DFT results

Task: estimate the HSE06 ΔSCF on r²SCAN+rVV10 geometries result for a Zn atom (in C2H5Zn; bonded to C, and to 2 O of the surface) of the adsorbed product of the step O-H* + ZnEt2 → O-ZnEt* + C2H6 on hydroxylated wurtzite ZnO(0001) surface with 5.6 OH per nm² in bridge sites (coverage 0.92 per nm²) (remark: its lab check passed, but had no case like this; the slab has an unscreened polarization field; the slab's own field lowers the top's lines by roughly 0.2 eV against the substrate's; the product may have lower forms).
Answer: Zn 2p3/2 binding energy shift relative to the substrate peak 0.81 eV

Q: What does HSE06 ΔSCF on r²SCAN+rVV10 geometries give for a surface Zn atom (bonded to 3 O, and to I of the adsorbate; 0.9 Å below the adsorbate-free surface's top heavy atom; one of 3 alike) beside reacted SiH2I2 (split into H2ISi (on O) and I (on Zn)) on bare a-InGaZnO<sub>4</sub> (coverage 0.86 per nm²) (remark: its lab check passed, but had no case like this; one small patch, and a learned potential made the glass; other products may be lower)?
A: The Zn 2p3/2 binding energy shift relative to the substrate peak is 0.82 eV.